Computed values

A Zn atom (neighbours O at 1.90, 1.95 and 2.06 Å; H at 1.64 Å; nearest metal Zn at 2.82 Å; 1.64 Å from the defect) at an O vacancy holding one H (charge 0; as H on metal; the missing O was bonded to 1 Ga and 2 Zn; nearest metals Ga at 1.8 Å, Zn at 1.9 Å, Zn at 2.1 Å, Zn at 2.8 Å and Zn at 3.8 Å) in a-InGaZnO4 (low density, 5.24 g/cc) was studied in HSE06 on r2SCAN geometries (remark: not checked against measurements; a learned potential made the glass; it may ionize in a larger cell; the isotropic part lacks core polarization; this form is never the stable one in HSE06), where its isotropic ⁶⁷Zn hyperfine coupling equals 38.2 MHz, its principal ⁶⁷Zn hyperfine value (smallest in size) equals 34.8 MHz, its principal ⁶⁷Zn hyperfine value (middle in size) equals 36.2 MHz and its principal ⁶⁷Zn hyperfine value (largest in size) equals 43.7 MHz. one additional In atom in an amorphous SiO2 network carrying one OH group per six Si atoms (charge state 0, averaged over the lowest-energy site in each cell) was studied in r2SCAN+rVV10 on r2SCAN geometries (remark: not checked against measurements; the glass is a bond-switching model), where its solution energy (against bulk In) equals 1.79 eV and its solution energy (against a free In atom) equals -0.85 eV.